{"compound": "3C-gallium monophosphide", "system": "C-on-P substitution, -1 charge state, excluding phonon scattering by free carriers", "method": "r2SCAN + T-matrix and Boltzmann transport", "remark": "this method missed its lab check on dopants that give free carriers; the defect's scattering is probably a little low", "κ_lat(300 K) at a defect concentration of 1×10¹⁷ cm⁻³ [W/(m·K)]": 104, "κ_lat(300 K) at a defect concentration of 1×10¹⁸ cm⁻³ [W/(m·K)]": 103, "κ_ph (T = 300 K, n_def = 1 × 10¹⁹ cm⁻³) [W/(m·K)]": 100, "κ_latt(300 K) at a defect concentration of 1×10²⁰ cm⁻³ [W/(m·K)]": 79.5, "k_L (300 K, defect conc. 1e21 cm⁻³) [W/(m·K)]": 39.7}
{"compound": "c-boron monoarsenide", "system": "Cl-on-As substitution, neutral charge state, spin moment 2 μ_B, defect density 1×10²⁰ cm⁻³", "method": "r2SCAN + T-matrix and Boltzmann transport", "remark": "this method missed its lab check; leaves out scattering by the defect's spin or reorientation", "lattice thermal conductivity κ_L at 300 K in the mass-only approximation for defect scattering [W/(m·K)]": 282, "lattice thermal conductivity at 300 K with defect scattering from force-constant changes only [W/(m·K)]": 119}
{"compound": "rock salt magnesium monoxide", "system": "H-on-O substitution, 1×10²⁰ cm⁻³ of defects in the +1 charge state, neglecting phonon-carrier scattering", "method": "r2SCAN + T-matrix and Boltzmann transport", "remark": "this method missed its lab check on dopants that give free carriers", "lattice thermal conductivity κ_L at 300 K in the mass-only approximation for defect scattering [W/(m·K)]": 53.1}
{"compound": "zinc blende indium monophosphide", "space_group": "No. 216", "system": "N-on-P substitution, 1 × 10²⁰ neutral defects per cubic centimeter", "method": "r2SCAN + T-matrix and Boltzmann transport", "remark": "this method missed its lab check", "lattice thermal conductivity κ_L at 300 K in the mass-only approximation for defect scattering [W/(m·K)]": 61.2, "lattice thermal conductivity at 300 K with defect scattering from force-constant changes only [W/(m·K)]": 41.9}
{"compound": "4H-carborundum", "space_group": "No. 186", "system": "Ti-on-Si substitution, polytype 4H, quasicubic silicon site, 1×10^20 charge-neutral defects per cm³, mean over all directions", "method": "PBEsol (partly with r2SCAN force constants) + T-matrix and Boltzmann transport", "remark": "the same calculation in r2SCAN missed its lab check; from a small supercell, whose images affect the defect strongly", "phonon thermal conductivity k_ph at 300 K for a Casimir length of 20 nm [W/(m·K)]": 25.7, "phonon thermal conductivity k_ph at 300 K for a Casimir length of 100 nm [W/(m·K)]": 57.0, "phonon thermal conductivity k_ph at 300 K for a Casimir length of 1000 nm [W/(m·K)]": 111}
{"compound": "rutile tin(IV) oxide", "system": "Fe-on-Sn substitution, charge state +1, 3 unpaired electrons, free-carrier scattering neglected, directionally averaged", "method": "HSE06 (partly with r2SCAN force constants) + T-matrix and Boltzmann transport", "remark": "the same calculation in r2SCAN missed its lab check on dopants that give free carriers; the defect's scattering is probably a little low; leaves out scattering by the defect's spin or reorientation; the change in the bonds probably reaches beyond the atoms calculated", "κ_lat(300 K) at a defect concentration of 1×10¹⁷ cm⁻³ [W/(m·K)]": 47.7, "κ_lat(300 K) at a defect concentration of 1×10¹⁸ cm⁻³ [W/(m·K)]": 47.6, "κ_ph (T = 300 K, n_def = 1 × 10¹⁹ cm⁻³) [W/(m·K)]": 46.3, "κ_latt(300 K) at a defect concentration of 1×10²⁰ cm⁻³ [W/(m·K)]": 38.1, "k_L (300 K, defect conc. 1e21 cm⁻³) [W/(m·K)]": 20.4}
{"compound": "ZnInGaO4", "space_group": "R3m", "system": "W on Ga's site, ordered model, charge +3, no free-carrier scattering, 1e20 defects/cm³, averaged over directions", "method": "HSE06 (partly with r2SCAN force constants) + T-matrix and Boltzmann transport", "remark": "the same calculation in r2SCAN missed its lab check on dopants that give free carriers; the real, disordered material conducts heat much less well", "lattice thermal conductivity κ_L at 300 K in the mass-only approximation for defect scattering [W/(m·K)]": 21.8}
{"compound": "wurtzite AlN", "space_group": "P63mc", "system": "Sn on Al's site, charge -1, no free-carrier scattering, 1e20 defects/cm³, averaged over directions", "method": "PBEsol (partly with r2SCAN force constants) + T-matrix and Boltzmann transport", "remark": "the same calculation in r2SCAN missed its lab check on dopants that give free carriers; the defect's scattering is probably a little low", "phonon thermal conductivity k_ph at 300 K for a Casimir length of 20 nm [W/(m·K)]": 25.3, "phonon thermal conductivity k_ph at 300 K for a Casimir length of 100 nm [W/(m·K)]": 47.0, "phonon thermal conductivity k_ph at 300 K for a Casimir length of 1000 nm [W/(m·K)]": 64.6}
{"compound": "α-Al2O3", "space_group": "R-3c", "system": "Cu on Al's site, neutral, 2 unpaired electrons, 1e20 defects/cm³", "method": "PBEsol (partly with r2SCAN force constants) + T-matrix and Boltzmann transport", "remark": "the same calculation in r2SCAN missed its lab check; leaves out scattering by the defect's spin or reorientation", "300 K lattice thermal conductivity k_⊥c [W/(m·K)]": 31.8, "κ_ph(300 K) along c [W/(m·K)]": 32.0}
{"compound": "wurtzite BeO", "space_group": "P63mc", "system": "H on O's site, charge +1, no free-carrier scattering, 1e20 defects/cm³, averaged over directions", "method": "HSE06 (partly with r2SCAN force constants) + T-matrix and Boltzmann transport", "remark": "the same calculation in r2SCAN missed its lab check on dopants that give free carriers; the defect's scattering is probably a little low", "lattice thermal conductivity at 300 K with defect scattering from force-constant changes only [W/(m·K)]": 210}
{"compound": "beta-Si3N4", "space_group": "P63/m", "system": "C on N's site, 2c (on the threefold axis) N site, neutral, 1 unpaired electron, 1e20 defects/cm³", "method": "HSE06 (partly with r2SCAN force constants) + T-matrix and Boltzmann transport", "remark": "the same calculation in r2SCAN missed its lab check; leaves out scattering by the defect's spin or reorientation; this method makes the pure crystal's conductivity far too high", "300 K lattice thermal conductivity k_⊥c [W/(m·K)]": 126, "κ_ph(300 K) along c [W/(m·K)]": 281}
{"compound": "alpha-gallium sesquioxide", "system": "F-on-O substitution, 1×10²⁰ cm⁻³ of defects in the +1 charge state, neglecting phonon-carrier scattering", "method": "r2SCAN + T-matrix and Boltzmann transport", "remark": "this method missed its lab check on dopants that give free carriers; the defect's scattering is probably a little low", "300 K lattice thermal conductivity k_⊥c [W/(m·K)]": 15.5, "κ_ph(300 K) along c [W/(m·K)]": 16.4}
{"compound": "bixbyite diindium trioxide", "space_group": "No. 206", "system": "As-on-O substitution, off-centre As configuration, q = +1, n_def = 1 × 10^20 cm^-3, phonon–electron scattering omitted", "method": "HSE06 (partly with r2SCAN force constants) + T-matrix and Boltzmann transport", "remark": "the same calculation in r2SCAN missed its lab check on dopants that give free carriers; the defect's scattering is probably a little low", "phonon thermal conductivity k_ph at 300 K for a Casimir length of 20 nm [W/(m·K)]": 3.12, "phonon thermal conductivity k_ph at 300 K for a Casimir length of 100 nm [W/(m·K)]": 4.65, "phonon thermal conductivity k_ph at 300 K for a Casimir length of 1000 nm [W/(m·K)]": 7.44}
{"compound": "cubic boron nitride", "space_group": "No. 216", "system": "Mg-on-B substitution, 1×10²⁰ cm⁻³ of defects in the -1 charge state, neglecting phonon-carrier scattering", "method": "HSE06 (partly with r2SCAN force constants) + T-matrix and Boltzmann transport", "remark": "the same calculation in r2SCAN missed its lab check on dopants that give free carriers; the defect's scattering is probably a little low", "lattice thermal conductivity at 300 K with defect scattering from force-constant changes only [W/(m·K)]": 462}
{"compound": "monoclinic hafnium(IV) oxide", "system": "In-on-Hf substitution, defects of charge -1 at 1×10²⁰ cm⁻³, no scattering by free electrons or holes, mean over crystal directions", "method": "r2SCAN + T-matrix and Boltzmann transport", "remark": "this method missed its lab check on dopants that give free carriers; the defect's scattering is probably a little low; the host's anharmonic force constants fit less well than usual", "lattice thermal conductivity at 300 K with defect scattering from force-constant changes only [W/(m·K)]": 12.3}
{"compound": "zincite (zinc monoxide)", "system": "Mo-on-Zn substitution, 1×10²⁰ cm⁻³ of defects in the +4 charge state, neglecting phonon-carrier scattering", "method": "HSE06 (partly with r2SCAN force constants) + T-matrix and Boltzmann transport", "remark": "the same calculation in r2SCAN missed its lab check on dopants that give free carriers; the defect's scattering is probably a little low; the change in the bonds probably reaches beyond the atoms calculated; rough, as an atom is too loosely held to be harmonic", "300 K lattice thermal conductivity k_⊥c [W/(m·K)]": 18.8, "κ_ph(300 K) along c [W/(m·K)]": 18.7}